Relaxed structures from a DFT study of Be on Ga's site at the threading mixed (a+c) dislocation in GaN (P63mc)

They can include metastable forms and reference structures, such as a clean host or a free molecule. Learned potentials proposed many of the starting structures, and made any amorphous part.

The defect in the dipole's cell (BeGa335N336, charge -1), relaxed in r2SCAN:
672
Lattice="19.2073 -19.3712 2.4399 18.9034 19.3712 -3.2153 0 0 10.3674" pbc="T T T"
N 21.709 9.219 -1.77
N 16.936 12.038 -1.85
N 23.341 11.995 -1.785
N 20.171 11.991 -1.745
N 15.465 14.969 -1.698
Ga 13.671 10.21 -1.573
N 18.758 14.777 -1.638
N 21.937 14.764 -1.623
Ga 28.044 7.442 -1.503
Ga 26.452 10.159 -1.367
N 20.65 17.54 -1.413
N 17.491 17.591 -1.41
Ga 16.881 10.155 -1.274
Ga 15.315 13.047 -1.298
Ga 24.915 7.421 -1.198
Ga 23.3 10.158 -1.174
Ga 24.941 12.914 -1.178
Ga 26.625 4.707 -1.124
Ga 18.542 7.367 -1.14
Ga 21.757 7.392 -1.082
Ga 20.112 10.141 -1.142
Ga 18.571 12.911 -1.112
Ga 21.777 12.909 -1.079
Ga 17.194 15.714 -0.97
Ga 20.333 4.621 -0.913
Ga 23.512 4.647 -0.938
Ga 20.378 15.676 -0.919
Ga 28.599 2.067 -0.793
Ga 25.459 1.908 -0.698
Ga 19.104 18.459 -0.689
Ga 35.332 0.958 -0.61
Ga 32.208 1.229 -0.591
Ga 19.139 1.829 -0.625
Ga 22.299 1.868 -0.635
Ga 30.314 -0.556 -0.488
Ga 27.348 -0.818 -0.355
N 32.569 4.777 -0.361
Ga 24.208 -0.889 -0.333
N 7.082 4.642 -0.282
Ga 12.851 0.543 -0.127
Ga 34.168 3.77 -0.101
N 10.356 4.58 -0.117
N 8.861 7.398 -0.073
Ga 9.886 0.844 0.032
Ga 6.737 0.913 0.044
Ga 3.573 0.92 0.061
N 10.524 10.214 0.074
Ga 29.386 -3.586 0.177
N 12.12 7.333 0.209
Ga 16.787 -3.798 0.317
Ga 5.447 3.697 0.266
Ga 8.658 3.669 0.329
N 29.558 4.788 0.274
N 13.719 4.417 0.402
Ga 7.212 6.473 0.448
N 27.983 7.464 0.437
N 13.725 10.194 0.403
Ga 31.224 -6.239 0.65
Ga 11.929 3.584 0.555
Ga 10.431 6.423 0.63
N 15.329 7.296 0.587
N 26.409 10.18 0.578
N 12.202 -4.775 0.729
Ga 31.192 4.061 0.727
N 24.895 7.415 0.749
N 16.92 10.137 0.693
N 15.392 12.988 0.667
Ga 15.396 -6.59 0.836
N 26.601 4.682 0.818
N 18.565 7.34 0.824
Ga 12.083 9.224 0.845
N 20.118 10.139 0.816
N 23.282 10.166 0.777
N 18.583 12.924 0.849
N 24.9 12.945 0.771
N 10.643 -7.441 0.889
N 17.127 4.513 0.926
Ga 29.609 6.593 0.89
N 21.761 7.377 0.872
N 21.758 12.929 0.875
N 20.361 4.587 1.048
N 23.524 4.623 1.014
Ga 13.674 6.303 1.011
Ga 13.704 12.076 1.043
N 17.183 15.741 0.996
N 20.349 15.709 1.037
Ga 13.843 -9.274 1.077
N 33.558 -1.719 1.089
Ga 28.02 9.267 1.065
N 7.553 -7.39 1.241
Ga 13.844 -4.065 1.189
N 28.656 1.992 1.159
Ga 15.274 9.193 1.183
Ga 12.276 -6.588 1.338
N 9.229 -4.668 1.271
N 35.372 1.047 1.349
N 32.248 1.305 1.345
N 19.166 1.785 1.335
N 22.33 1.836 1.323
N 25.494 1.873 1.261
Ga 26.505 6.525 1.317
Ga 24.881 9.246 1.346
N 19.065 18.5 1.266
N 30.316 -0.558 1.437
N 16.01 1.642 1.352
Ga 28.203 3.82 1.409
Ga 16.949 6.412 1.403
Ga 18.506 9.21 1.407
Ga 16.934 11.995 1.361
Ga 23.344 11.991 1.448
Ga 15.499 14.811 1.438
Ga 10.693 -9.245 1.504
N 6.168 -4.609 1.503
Ga 20.187 6.457 1.55
Ga 23.372 6.479 1.522
Ga 21.716 9.228 1.46
Ga 20.16 11.981 1.48
Be 33.674 -3.285 1.591
N 11.205 -1.986 1.565
N 24.235 -0.923 1.622
N 27.368 -0.852 1.596
Ga 15.605 3.517 1.586
Ga 21.917 14.747 1.607
Ga 18.728 14.752 1.591
N 8.065 -1.851 1.688
N 14.763 -1.363 1.705
N 17.899 -1.055 1.722
N 21.075 -0.963 1.657
Ga 18.809 3.658 1.744
Ga 25.14 3.73 1.681
Ga 9.165 -6.507 1.784
N 4.908 -1.832 1.769
Ga 35.172 -0.831 1.773
N 12.834 0.571 1.803
Ga 21.997 3.7 1.768
N 34.144 3.861 1.833
Ga 17.451 17.541 1.817
Ga 20.617 17.515 1.816
Ga 10.833 -3.824 1.853
N 23.015 -3.711 1.933
Ga 32.143 -0.656 1.898
N 19.864 -3.749 2.016
N 26.211 -3.672 1.96
N 3.603 0.945 2.016
N 6.764 0.94 1.998
N 9.901 0.883 1.983
Ga 23.97 0.95 2.04
Ga 27.156 1.026 1.98
Ga 30.366 1.406 2.024
N 23.071 -14.725 2.127
Ga 7.771 -3.709 2.139
N 29.458 -3.543 2.123
Ga 17.669 0.834 2.103
Ga 20.805 0.913 2.075
Ga 33.848 2.004 2.148
N 19.9 -14.723 2.201
N 24.827 -11.97 2.246
N 21.616 -6.488 2.181
N 24.807 -6.461 2.152
Ga 14.655 0.581 2.249
N 5.473 3.72 2.223
N 21.628 -11.982 2.271
N 23.264 -9.227 2.253
N 26.483 -9.199 2.301
N 28.05 -6.398 2.281
N 16.766 -3.882 2.254
Ga 4.64 -3.691 2.263
Ga 29.045 -1.682 2.331
N 8.689 3.701 2.292
N 16.781 -14.662 2.399
N 18.473 -11.972 2.439
N 20.089 -9.249 2.359
N 18.469 -6.539 2.372
Ga 19.552 -1.882 2.436
Ga 22.713 -1.839 2.374
Ga 25.879 -1.793 2.36
Ga 12.88 -1.396 2.406
Ga 9.71 -1.002 2.387
N 7.232 6.488 2.408
Ga 19.61 -18.452 2.543
Ga 16.39 -2.034 2.533
Ga 3.359 -0.922 2.501
Ga 6.528 -0.93 2.457
N 11.961 3.6 2.512
N 31.077 3.764 2.542
N 16.935 -9.258 2.623
N 31.359 -6.267 2.65
Ga 24.656 -4.584 2.649
N 10.466 6.435 2.597
Ga 21.478 -15.685 2.733
Ga 21.483 -4.623 2.682
Ga 11.566 1.705 2.713
Ga 2.053 1.849 2.745
Ga 8.39 1.821 2.726
Ga 5.218 1.852 2.717
N 15.335 -11.939 2.762
Ga 23.235 -7.372 2.832
N 15.338 -6.562 2.774
Ga 27.919 -4.494 2.755
N 29.546 6.534 2.829
N 12.122 9.205 2.819
Ga 18.336 -15.682 2.851
Ga 20.062 -12.922 2.947
Ga 23.224 -12.907 2.852
Ga 21.695 -10.155 2.935
Ga 24.875 -10.123 2.9
Ga 20.085 -7.412 2.947
Ga 26.444 -7.323 2.872
Ga 18.384 -4.684 2.856
Ga 7.102 4.617 2.94
Ga 32.678 4.683 2.885
Ga 28.088 -10.102 3.017
N 13.786 -9.243 3.017
N 13.726 -3.782 3.006
N 13.738 6.306 2.99
N 27.971 9.239 3.007
N 13.738 12.073 3.017
Ga 18.551 -10.166 3.122
Ga 29.691 -7.244 3.091
Ga 10.362 4.54 3.096
Ga 8.851 7.385 3.142
Ga 16.937 -12.892 3.188
N 12.204 -11.901 3.209
Ga 16.967 -7.443 3.237
N 33.26 -3.473 3.191
N 15.311 9.182 3.156
N 12.214 -6.53 3.278
Ga 15.317 -4.723 3.331
Ga 31.503 -4.395 3.276
N 28.102 3.734 3.348
N 26.449 6.483 3.262
N 24.853 9.23 3.293
Ga 10.489 10.203 3.281
N 16.96 12.005 3.331
N 10.637 -9.211 3.446
N 16.979 6.387 3.369
Ga 12.082 7.313 3.418
N 18.525 9.203 3.37
N 21.712 9.217 3.414
N 20.176 11.988 3.438
N 23.342 11.994 3.399
N 15.514 14.849 3.405
Ga 15.413 -10.148 3.454
N 15.541 3.526 3.524
Ga 29.705 4.735 3.517
N 20.179 6.432 3.508
N 23.338 6.448 3.473
Ga 13.831 -12.811 3.606
N 25.071 3.678 3.628
Ga 13.762 4.431 3.64
Ga 13.679 10.186 3.618
N 18.746 14.773 3.554
N 21.934 14.763 3.562
Ga 13.839 -7.449 3.675
N 9.107 -6.466 3.728
N 35.139 -0.799 3.728
N 18.767 3.626 3.702
N 21.946 3.658 3.722
Ga 28.044 7.442 3.681
N 10.738 -3.74 3.788
N 32.101 -0.59 3.839
Ga 15.296 7.306 3.798
Ga 26.453 10.159 3.817
N 20.643 17.537 3.772
N 17.468 17.572 3.779
Ga 12.265 -10.114 3.876
N 27.087 0.97 3.941
Ga 16.893 10.132 3.914
Ga 15.343 12.963 3.888
Ga 12.351 -4.731 3.974
N 20.75 0.863 4.029
N 23.904 0.897 3.996
N 30.298 1.335 3.967
Ga 18.547 7.36 4.045
Ga 24.916 7.421 3.986
Ga 20.116 10.138 4.043
Ga 23.302 10.158 4.01
Ga 24.942 12.914 4.006
Ga 10.709 -7.422 4.133
N 7.707 -3.66 4.085
N 17.62 0.792 4.053
N 33.848 2.085 4.099
Ga 17.084 4.565 4.14
Ga 26.626 4.708 4.059
Ga 21.758 7.39 4.102
Ga 18.578 12.903 4.074
Ga 21.779 12.908 4.106
N 4.593 -3.652 4.215
Ga 33.498 -1.74 4.247
N 14.619 0.552 4.182
Ga 23.513 4.646 4.246
Ga 17.168 15.698 4.229
N 22.659 -1.89 4.329
N 25.828 -1.848 4.316
N 28.977 -1.761 4.294
N 12.827 -1.324 4.342
N 9.652 -0.951 4.347
Ga 20.335 4.618 4.272
Ga 20.371 15.674 4.266
N 19.5 -1.937 4.391
N 6.473 -0.883 4.413
Ga 28.602 2.072 4.387
N 19.643 -18.413 4.499
Ga 7.579 -7.39 4.482
Ga 9.259 -4.693 4.515
N 16.388 -2.113 4.483
N 3.312 -0.88 4.455
Ga 22.302 1.866 4.549
Ga 25.463 1.906 4.486
Ga 19.092 18.451 4.494
N 21.432 -4.664 4.633
N 24.627 -4.621 4.608
Ga 35.347 0.972 4.583
Ga 32.213 1.237 4.583
Ga 15.987 1.719 4.574
Ga 19.141 1.828 4.559
N 21.498 -15.658 4.686
Ga 6.161 -4.625 4.739
N 27.901 -4.553 4.725
Ga 30.331 -0.539 4.699
N 11.503 1.786 4.671
N 2.007 1.891 4.699
N 5.176 1.891 4.671
N 8.351 1.867 4.683
N 18.348 -15.638 4.8
N 23.232 -12.891 4.807
N 23.211 -7.389 4.787
N 26.439 -7.345 4.837
N 18.307 -4.741 4.801
Ga 11.153 -2.072 4.798
Ga 27.365 -0.819 4.832
N 32.571 4.78 4.823
N 20.056 -12.902 4.896
N 21.679 -10.152 4.886
N 24.876 -10.124 4.858
N 20.039 -7.431 4.895
Ga 8.033 -1.884 4.915
Ga 14.735 -1.281 4.942
Ga 17.882 -0.993 4.943
Ga 21.056 -0.925 4.884
Ga 24.219 -0.892 4.851
N 7.081 4.64 4.901
N 28.106 -10.113 4.982
Ga 4.877 -1.854 4.998
N 16.91 -12.865 5.129
N 18.515 -10.164 5.066
N 29.712 -7.29 5.063
Ga 12.852 0.542 5.057
Ga 34.17 3.776 5.082
N 10.356 4.579 5.067
N 8.858 7.392 5.108
N 16.898 -7.472 5.179
N 31.319 -4.389 5.221
Ga 19.857 -3.71 5.248
Ga 23.003 -3.678 5.159
Ga 26.207 -3.637 5.178
Ga 9.887 0.843 5.216
Ga 3.576 0.92 5.245
Ga 6.739 0.913 5.227
Ga 18.102 -17.502 5.262
N 15.2 -4.814 5.268
N 10.515 10.194 5.25
Ga 19.956 -14.755 5.435
Ga 23.108 -14.75 5.356
N 15.358 -10.161 5.395
Ga 21.62 -6.462 5.413
Ga 24.798 -6.432 5.378
Ga 29.495 -3.569 5.353
Ga 5.447 3.696 5.449
N 12.12 7.329 5.393
N 13.767 -12.843 5.546
Ga 21.661 -11.991 5.504
Ga 24.839 -11.976 5.472
Ga 23.274 -9.215 5.482
Ga 26.473 -9.189 5.523
Ga 28.022 -6.379 5.505
Ga 16.79 -3.798 5.501
Ga 8.658 3.668 5.513
N 29.558 4.789 5.456
Ga 16.858 -14.713 5.639
Ga 20.118 -9.24 5.595
N 13.765 -7.482 5.615
Ga 18.493 -6.51 5.612
N 13.721 4.416 5.586
Ga 7.21 6.47 5.631
N 27.983 7.465 5.621
N 13.723 10.193 5.592
Ga 18.526 -11.99 5.677
Ga 11.93 3.583 5.739
N 12.203 -10.141 5.816
Ga 31.279 -6.287 5.842
Ga 10.43 6.421 5.814
N 15.329 7.296 5.772
N 26.408 10.181 5.762
Ga 16.984 -9.269 5.865
N 12.203 -4.775 5.912
Ga 31.192 4.065 5.909
N 24.894 7.416 5.932
N 16.916 10.141 5.88
N 15.373 13 5.862
Ga 15.403 -11.975 6.003
Ga 15.397 -6.589 6.019
N 26.599 4.684 6.002
N 18.564 7.342 6.009
Ga 12.081 9.219 6.031
N 20.117 10.14 6
N 23.281 10.167 5.961
N 18.576 12.923 6.033
N 24.899 12.945 5.955
N 10.644 -7.441 6.072
N 17.127 4.514 6.111
Ga 29.608 6.594 6.074
N 21.761 7.378 6.056
N 21.754 12.93 6.06
N 33.507 -1.651 6.213
N 20.361 4.587 6.232
N 23.524 4.623 6.198
Ga 13.674 6.302 6.196
Ga 28.019 9.268 6.249
Ga 13.68 12.086 6.237
N 17.128 15.727 6.188
N 20.332 15.707 6.221
Ga 13.844 -9.274 6.261
N 28.652 1.995 6.34
N 7.553 -7.39 6.425
Ga 13.845 -4.065 6.372
N 25.495 1.872 6.445
Ga 15.271 9.195 6.369
N 19.051 18.496 6.446
Ga 12.274 -11.939 6.451
Ga 12.276 -6.587 6.522
N 9.229 -4.668 6.455
Ga 33.185 -3.524 6.49
N 35.364 1.025 6.544
N 32.24 1.321 6.526
N 16.01 1.643 6.535
N 19.166 1.785 6.518
N 22.33 1.836 6.507
Ga 26.505 6.526 6.501
Ga 24.88 9.247 6.53
N 30.312 -0.556 6.628
Ga 28.2 3.823 6.594
Ga 16.949 6.413 6.587
Ga 18.503 9.214 6.593
Ga 21.715 9.229 6.644
Ga 16.919 12.008 6.552
Ga 23.341 11.992 6.632
Ga 10.693 -9.245 6.688
N 6.167 -4.609 6.687
N 11.205 -1.987 6.749
Ga 20.187 6.458 6.734
Ga 23.371 6.48 6.705
Ga 20.155 11.983 6.664
Ga 15.408 14.838 6.683
N 21.076 -0.963 6.841
N 24.236 -0.924 6.805
N 27.371 -0.859 6.781
Ga 15.603 3.518 6.768
Ga 21.907 14.748 6.79
Ga 18.703 14.752 6.769
N 8.064 -1.851 6.872
N 14.763 -1.363 6.888
N 17.9 -1.054 6.905
Ga 18.809 3.659 6.927
Ga 25.139 3.729 6.865
Ga 9.166 -6.507 6.968
Ga 10.833 -3.824 7.036
N 4.905 -1.832 6.953
Ga 35.149 -0.86 6.976
N 12.834 0.571 6.986
Ga 21.997 3.701 6.952
N 34.144 3.86 7.016
Ga 17.43 17.538 7
Ga 20.608 17.515 6.998
N 23.018 -3.711 7.115
N 26.22 -3.675 7.137
Ga 32.129 -0.609 7.11
N 18.056 -17.453 7.217
N 19.865 -3.748 7.199
N 3.601 0.943 7.2
N 6.763 0.939 7.182
N 9.901 0.882 7.167
Ga 23.969 0.949 7.223
Ga 27.157 1.024 7.164
Ga 30.358 1.431 7.212
N 23.072 -14.725 7.311
N 24.807 -6.462 7.335
Ga 7.771 -3.71 7.323
N 29.491 -3.58 7.304
Ga 17.669 0.834 7.286
Ga 20.805 0.913 7.258
Ga 33.847 2.004 7.332
N 19.903 -14.72 7.385
N 24.826 -11.971 7.43
N 23.264 -9.227 7.436
N 21.616 -6.488 7.365
N 16.767 -3.881 7.437
Ga 4.637 -3.692 7.448
Ga 14.655 0.581 7.432
N 5.471 3.718 7.407
N 21.629 -11.981 7.455
N 20.089 -9.248 7.542
N 26.48 -9.203 7.484
N 28.047 -6.411 7.468
Ga 25.877 -1.795 7.543
Ga 29.045 -1.689 7.515
N 8.688 3.7 7.476
N 16.784 -14.659 7.582
N 18.473 -11.97 7.622
N 18.469 -6.538 7.555
Ga 19.552 -1.882 7.619
Ga 22.713 -1.839 7.557
Ga 12.88 -1.396 7.589
Ga 9.709 -1.002 7.571
Ga 6.527 -0.93 7.641
N 7.229 6.483 7.591
Ga 19.617 -18.449 7.727
Ga 16.39 -2.034 7.716
Ga 3.355 -0.923 7.685
N 11.961 3.6 7.696
N 31.072 3.76 7.724
N 16.935 -9.257 7.807
N 31.331 -6.332 7.796
Ga 24.656 -4.585 7.83
N 10.466 6.434 7.781
Ga 21.479 -15.684 7.917
N 15.335 -11.938 7.946
Ga 21.484 -4.622 7.864
Ga 27.903 -4.506 7.938
Ga 11.565 1.705 7.897
Ga 2.049 1.846 7.929
Ga 8.389 1.82 7.91
Ga 5.217 1.85 7.901
Ga 18.34 -15.677 8.036
Ga 23.223 -12.908 8.036
Ga 23.234 -7.372 8.016
N 15.338 -6.561 7.958
Ga 18.385 -4.683 8.039
N 29.546 6.533 8.012
N 12.118 9.206 8.004
Ga 20.063 -12.92 8.131
Ga 21.695 -10.154 8.119
Ga 24.872 -10.126 8.084
Ga 20.086 -7.411 8.131
Ga 26.438 -7.329 8.06
Ga 7.1 4.614 8.124
Ga 32.675 4.679 8.069
Ga 28.082 -10.113 8.201
N 13.786 -9.242 8.201
N 13.726 -3.781 8.189
N 13.738 6.308 8.174
N 27.97 9.239 8.19
N 13.704 12.11 8.211
Ga 18.551 -10.165 8.305
Ga 29.678 -7.279 8.286
Ga 10.362 4.539 8.279
Ga 8.847 7.379 8.326
N 15.303 9.194 8.34
Ga 16.938 -12.89 8.372
N 12.204 -11.9 8.392
Ga 16.967 -7.442 8.42
Ga 31.235 -4.448 8.432
N 33.075 -3.555 8.419
N 26.448 6.483 8.446
N 12.214 -6.53 8.461
Ga 15.317 -4.723 8.514
N 28.101 3.733 8.532
N 24.852 9.23 8.477
Ga 10.476 10.192 8.467
Ga 15.413 -10.147 8.638
N 10.637 -9.21 8.629
N 16.975 6.392 8.553
Ga 12.082 7.316 8.602
N 18.516 9.214 8.554
N 15.54 3.527 8.707
Ga 29.703 4.734 8.702
N 20.175 6.436 8.691
N 23.336 6.449 8.656
Ga 13.831 -12.809 8.791
N 25.069 3.679 8.812
Ga 13.762 4.434 8.824
Ga 13.839 -7.448 8.858
N 9.107 -6.465 8.912
N 35.09 -0.836 8.925
N 18.765 3.628 8.886
N 21.944 3.66 8.906
N 10.737 -3.74 8.972
N 32.098 -0.606 9.05
Ga 15.293 7.315 8.98
Ga 12.265 -10.114 9.06
N 27.08 0.972 9.124
Ga 12.351 -4.73 9.158
N 17.618 0.793 9.236
N 20.747 0.865 9.212
N 23.899 0.899 9.179
N 30.295 1.328 9.151
Ga 10.709 -7.421 9.316
N 7.705 -3.66 9.269
N 33.838 2.081 9.279
Ga 17.082 4.568 9.323
N 4.587 -3.652 9.399
N 14.618 0.553 9.366
N 22.65 -1.889 9.512
N 25.809 -1.846 9.498
N 28.946 -1.764 9.463
Ga 33.44 -1.814 9.509
N 12.826 -1.323 9.525
N 9.651 -0.951 9.531
N 19.496 -1.936 9.574
N 3.306 -0.881 9.639
N 6.47 -0.883 9.597
N 19.638 -18.42 9.683
Ga 7.578 -7.39 9.665
Ga 9.257 -4.693 9.699
N 16.386 -2.112 9.667
N 21.42 -4.666 9.816
N 24.593 -4.625 9.787
Ga 15.986 1.721 9.757
N 21.496 -15.661 9.87
Ga 6.157 -4.624 9.922
N 27.803 -4.56 9.894
N 11.502 1.787 9.855
N 2.002 1.888 9.883
N 5.174 1.891 9.855
N 8.35 1.868 9.866
N 18.345 -15.644 9.985
N 23.23 -12.894 9.99
N 24.871 -10.128 10.042
N 23.203 -7.392 9.97
N 26.422 -7.355 10.021
N 18.302 -4.742 9.984
Ga 11.152 -2.072 9.982
N 20.054 -12.904 10.081
N 21.676 -10.155 10.07
N 20.036 -7.433 10.079
Ga 8.031 -1.883 10.098
Ga 14.734 -1.28 10.126
Ga 17.879 -0.992 10.127
Ga 21.051 -0.924 10.068
N 28.095 -10.128 10.166
Ga 4.873 -1.853 10.181
N 16.909 -12.866 10.313
N 18.514 -10.165 10.25
N 29.675 -7.334 10.253
N 30.981 -4.517 10.26
Ga 22.986 -3.678 10.344
Ga 18.097 -17.509 10.447
N 16.896 -7.473 10.363
Ga 19.849 -3.709 10.432
Ga 26.161 -3.639 10.365
Ga 23.107 -14.753 10.54
N 15.197 -4.814 10.452
Ga 19.954 -14.759 10.619
N 15.357 -10.163 10.579
Ga 21.615 -6.463 10.597
Ga 24.788 -6.434 10.561
N 13.765 -12.846 10.73
Ga 21.659 -11.993 10.688
Ga 24.837 -11.979 10.656
Ga 23.271 -9.217 10.666
Ga 26.468 -9.195 10.706
Ga 28.008 -6.38 10.677
Ga 16.857 -14.714 10.823
Ga 20.116 -9.241 10.779
N 13.764 -7.483 10.799
Ga 18.491 -6.511 10.796
Ga 18.525 -11.991 10.861
N 12.203 -10.142 11
Ga 16.983 -9.27 11.048
Ga 15.401 -11.977 11.187
Ga 12.273 -11.94 11.635
N 18.046 -17.462 12.399
